HSE03 predicts that a sheet of Cl6 Pb1 Ti1 (R3) (1 layer) (remark: doubtful) has a CBM depth below vacuum of 5.31 eV.
SCAN gives a neutral Al monovacancy (VAl) (10-fold site) in Al8 Cu4 Y1 (Immm) (26-atom cell, from the pure elements) (remark: doubtful: it includes the strain energy of another functional's geometry) a formation energy of 0.82 eV.
GGA-PBE gives Ta1 V1 (Pm-3m) (remark: doubtful: it includes the strain energy of another functional's geometry) an enthalpy of mixing ΔH_mix with respect to pure Im-3m vanadium and Im-3m tantalum of 20.15 meV atom⁻¹.
PET-MAD-S 1.6 (machine-learned potential) predicts that a Mg dopant on a Na site (MgNa) in nitratine (nitrate of soda) (R-3c) (1 in 8) has a substitution energy E_sub of -1.31 eV.